DFT results

* cubic MoEuBa₂O₆ (space group Fm3̄m, cubic): DFT (r2SCAN) growth of the moments for 1% more volume 0.01 %